Calculated properties

When K3CeY2Se6 (space group C2/m) is calculated with r²SCAN+rVV10 shifted to the HSE06 gap, the long-wavelength limit of the optical refractive index n∞ is 2.07, the electronic dielectric constant is 4.28, the n at 589 nm is 2.13, the static electronic birefringence is 0.092, the 589 nm birefringence is 0.107 and the Abbe number (νd) is 24.
We ran r²SCAN+rVV10 shifted to the HSE06 gap on YIn3Se6 (space group P21/m) and found that its long-wavelength limit of the optical refractive index n∞ is 3.11, its electronic dielectric constant is 9.65, its n at 589 nm is 3.52, its static electronic birefringence is 0.177, its 589 nm birefringence is 0.146 and its photon energy at which the direct absorption coefficient reaches 1 μm⁻¹ is 1.47 eV.
We ran r²SCAN shifted to the HSE06 gap on calcium nitride bromide (Ca2NBr) (space group R-3m) and found that its long-wavelength limit of the optical refractive index n∞ is 2.09, its electronic dielectric constant is 4.38, its n at 589 nm is 2.18, its static electronic birefringence is 0.030, its 589 nm birefringence is 0.030 and its Abbe number (νd) is 17.
When La2MoN4 (space group P21/c) is calculated with r²SCAN shifted to the HSE06 gap, the long-wavelength limit of the optical refractive index n∞ is 2.72, the electronic dielectric constant is 7.39, the n at 589 nm is 2.92, the static electronic birefringence is 0.129, the 589 nm birefringence is 0.176 and the Abbe number (νd) is 10.
We ran r²SCAN+rVV10 shifted to the HSE06 gap on Ga2SnBr6 (space group R3) and found that its long-wavelength limit of the optical refractive index n∞ is 2.10, its electronic dielectric constant is 4.40, its n at 589 nm is 2.20, its static electronic birefringence is 0.031, its 589 nm birefringence is 0.056 and its Abbe number (νd) is 13.
We ran r²SCAN+rVV10 shifted to the HSE06 gap on ethylene glycol (C2H6O2) and found that its long-wavelength limit of the optical refractive index n∞ is 1.53, its electronic dielectric constant is 2.35, its n at 589 nm is 1.54, its static electronic birefringence is 0.013, its 589 nm birefringence is 0.013 and its Abbe number (νd) is 81.
When Cd4BeS5 (space group I-4) is calculated with r²SCAN shifted to the HSE06 gap, the long-wavelength limit of the optical refractive index n∞ is 2.30, the electronic dielectric constant is 5.28, the n at 589 nm is 2.43, the static electronic birefringence is 0.008, the 589 nm birefringence is 0.009 and the photon energy at which the direct absorption coefficient reaches 1 μm⁻¹ is 2.62 eV.
We ran r²SCAN+rVV10 shifted to the HSE06 gap on Tl3BrF2 (space group P21/m) and found that its long-wavelength limit of the optical refractive index n∞ is 2.16, its electronic dielectric constant is 4.67, its n at 589 nm is 2.27, its static electronic birefringence is 0.052, its 589 nm birefringence is 0.065 and its Abbe number (νd) is 14.
We ran r²SCAN+rVV10 shifted to the HSE06 gap on RbSrCdCl5 (space group C2/c) and found that its long-wavelength limit of the optical refractive index n∞ is 1.62, its electronic dielectric constant is 2.61, its n at 589 nm is 1.64, its static electronic birefringence is 0.022, its 589 nm birefringence is 0.023 and its Abbe number (νd) is 42.
When CaFe4Si6 (space group I-42m) is calculated with r²SCAN shifted to the HSE06 gap, the long-wavelength limit of the optical refractive index n∞ is 5.77, the electronic dielectric constant is 33.2, the n at 589 nm is 4.09, the static electronic birefringence is 0.693, the 589 nm birefringence is 0.606 and the photon energy at which the direct absorption coefficient reaches 1 μm⁻¹ is 0.27 eV.
When Li2Cu2US4 (space group C2/m) is calculated with r²SCAN shifted to the HSE06 gap, the long-wavelength limit of the optical refractive index n∞ is 2.58, the electronic dielectric constant is 6.67, the n at 589 nm is 2.95, the static electronic birefringence is 0.402, the 589 nm birefringence is 0.957 and the photon energy at which the direct absorption coefficient reaches 1 μm⁻¹ is 1.83 eV.
We ran r²SCAN+U shifted to the HSE06 gap on CH3CeO7S (space group P43) and found that its long-wavelength limit of the optical refractive index n∞ is 1.61, its electronic dielectric constant is 2.59, its n at 589 nm is 1.62, its static electronic birefringence is 0.019, its 589 nm birefringence is 0.020 and its Abbe number (νd) is 78.
When Pa2TeCl8 (space group C2/m) is calculated with r²SCAN+rVV10 shifted to the HSE06 gap, the long-wavelength limit of the optical refractive index n∞ is 2.07, the electronic dielectric constant is 4.30, the n at 589 nm is 3.15, the static electronic birefringence is 0.463, the 589 nm birefringence is 2.459 and the photon energy at which the direct absorption coefficient reaches 1 μm⁻¹ is 2.06 eV.
When Ca2ScTaN4 (space group P2/m) is calculated with r²SCAN shifted to the HSE06 gap, the long-wavelength limit of the optical refractive index n∞ is 2.87, the electronic dielectric constant is 8.22, the n at 589 nm is 3.53, the static electronic birefringence is 0.204, the 589 nm birefringence is 0.339 and the photon energy at which the direct absorption coefficient reaches 1 μm⁻¹ is 1.98 eV.
When FrCe(SO4)2 (space group P-3) is calculated with r²SCAN+U shifted to the HSE06 gap, the long-wavelength limit of the optical refractive index n∞ is 1.52, the electronic dielectric constant is 2.32, the n at 589 nm is 1.53, the static electronic birefringence is 0.014, the 589 nm birefringence is 0.015 and the Abbe number (νd) is 84.
We ran r²SCAN shifted to the HSE06 gap on Ca2CdO2Cl2 (space group C2/m) and found that its long-wavelength limit of the optical refractive index n∞ is 1.80, its electronic dielectric constant is 3.23, its n at 589 nm is 1.83, its static electronic birefringence is 0.016, its 589 nm birefringence is 0.019 and its Abbe number (νd) is 37.
When ordered Ba0.5Sr0.5CdOS (space group P3m1) is calculated with r²SCAN shifted to the HSE06 gap, the long-wavelength limit of the optical refractive index n∞ is 2.10, the electronic dielectric constant is 4.41, the n at 589 nm is 2.19, the static electronic birefringence is 0.094, the 589 nm birefringence is 0.117 and the Abbe number (νd) is 15.
We ran r²SCAN+rVV10 shifted to the HSE06 gap on TlPbPrBr6 (space group P-31c) and found that its long-wavelength limit of the optical refractive index n∞ is 1.99, its electronic dielectric constant is 3.97, its n at 589 nm is 2.07, its static electronic birefringence is 0.044, its 589 nm birefringence is 0.051 and its Abbe number (νd) is 18.
When BiMnO4 (space group P2/c) is calculated with r²SCAN+U shifted to the HSE06 gap, the long-wavelength limit of the optical refractive index n∞ is 2.80, the electronic dielectric constant is 7.82, the n at 589 nm is 2.98, the static electronic birefringence is 0.243, the 589 nm birefringence is 0.499 and the photon energy at which the direct absorption coefficient reaches 1 μm⁻¹ is 1.33 eV.
We ran r²SCAN+U shifted to the HSE06 gap on manganese orthostannate (Mn2SnO4) (space group Imma) and found that its long-wavelength limit of the optical refractive index n∞ is 1.95, its electronic dielectric constant is 3.81, its n at 589 nm is 2.01, its static electronic birefringence is 0.037, its 589 nm birefringence is 0.033 and its photon energy at which the direct absorption coefficient reaches 1 μm⁻¹ is 2.65 eV.
When Tl2U2O7 (space group C2/m) is calculated with r²SCAN shifted to the HSE06 gap + SOC, the long-wavelength limit of the optical refractive index n∞ is 2.11, the electronic dielectric constant is 4.44, the n at 589 nm is 2.19, the static electronic birefringence is 0.169, the 589 nm birefringence is 0.173 and the photon energy at which the direct absorption coefficient reaches 1 μm⁻¹ is 2.88 eV.
When GdVO3 (space group Pc) is calculated with r²SCAN+U shifted to the HSE06 gap, the long-wavelength limit of the optical refractive index n∞ is 2.25, the electronic dielectric constant is 5.06, the n at 589 nm is 2.38, the static electronic birefringence is 0.053, the 589 nm birefringence is 0.057 and the photon energy at which the direct absorption coefficient reaches 1 μm⁻¹ is 2.34 eV.
When Na3CdIn3Br8 (space group R-3m) is calculated with r²SCAN+rVV10 shifted to the HSE06 gap, the long-wavelength limit of the optical refractive index n∞ is 2.00, the electronic dielectric constant is 3.98, the n at 589 nm is 2.09, the static electronic birefringence is 0.080, the 589 nm birefringence is 0.086 and the Abbe number (νd) is 15.
We ran r²SCAN shifted to the HSE06 gap on Mg6SiO8 (space group Fm-3m) and found that its long-wavelength limit of the optical refractive index n∞ is 1.66, its electronic dielectric constant is 2.76, its n at 589 nm is 1.67, its Abbe number (νd) is 75, its photon energy at which the direct absorption coefficient reaches 1 μm⁻¹ is 6.86 eV and its calculated blueshift of the absorption onset from the bandgap is 0.02 eV.
We ran r²SCAN+U shifted to the HSE06 gap on PbWF5 (space group C2/c) and found that its long-wavelength limit of the optical refractive index n∞ is 1.68, its electronic dielectric constant is 2.82, its n at 589 nm is 1.71, its static electronic birefringence is 0.028, its 589 nm birefringence is 0.033 and its photon energy at which the direct absorption coefficient reaches 1 μm⁻¹ is 3.32 eV.
When Cs3Ag(PO4)2 (space group C2/m) is calculated with r²SCAN shifted to the HSE06 gap, the long-wavelength limit of the optical refractive index n∞ is 1.94, the electronic dielectric constant is 3.77, the n at 589 nm is 2.43, the static electronic birefringence is 0.481, the 589 nm birefringence is 1.871 and the photon energy at which the direct absorption coefficient reaches 1 μm⁻¹ is 1.95 eV.
When La3MoO7 (space group Cmcm) is calculated with r²SCAN+U shifted to the HSE06 gap, the long-wavelength limit of the optical refractive index n∞ is 2.22, the electronic dielectric constant is 4.95, the n at 589 nm is 2.25, the static electronic birefringence is 0.062, the 589 nm birefringence is 0.107 and the photon energy at which the direct absorption coefficient reaches 1 μm⁻¹ is 1.86 eV.
When CuVO3F (space group P-1) is calculated with r²SCAN shifted to the HSE06 gap, the long-wavelength limit of the optical refractive index n∞ is 2.25, the electronic dielectric constant is 5.08, the n at 589 nm is 2.36, the static electronic birefringence is 0.344, the 589 nm birefringence is 0.382 and the Abbe number (νd) is 16.
When Sr2ScGaTe5 (space group Cmc21) is calculated with r²SCAN+rVV10 shifted to the HSE06 gap, the long-wavelength limit of the optical refractive index n∞ is 2.88, the electronic dielectric constant is 8.28, the n at 589 nm is 3.28, the static electronic birefringence is 0.134, the 589 nm birefringence is 0.272 and the photon energy at which the direct absorption coefficient reaches 1 μm⁻¹ is 1.35 eV.
When LiScSe2 (space group R-3m) is calculated with r²SCAN shifted to the HSE06 gap, the long-wavelength limit of the optical refractive index n∞ is 2.59, the electronic dielectric constant is 6.70, the n at 589 nm is 2.82, the static electronic birefringence is 0.177, the 589 nm birefringence is 0.273 and the photon energy at which the direct absorption coefficient reaches 1 μm⁻¹ is 3.00 eV.
When Ti2Pd2GaBi (space group I-42d) is calculated with r²SCAN shifted to the HSE06 gap, the long-wavelength limit of the optical refractive index n∞ is 4.78, the electronic dielectric constant is 22.9, the n at 589 nm is 4.85, the static electronic birefringence is 0.021, the 589 nm birefringence is 0.465 and the photon energy at which the direct absorption coefficient reaches 1 μm⁻¹ is 1.09 eV.
We ran r²SCAN+rVV10 shifted to the HSE06 gap on RaGa2Po4 (space group I422) and found that its long-wavelength limit of the optical refractive index n∞ is 3.08, its electronic dielectric constant is 9.47, its n at 589 nm is 4.14, its static electronic birefringence is 0.359, its 589 nm birefringence is 0.860 and its photon energy at which the direct absorption coefficient reaches 1 μm⁻¹ is 1.79 eV.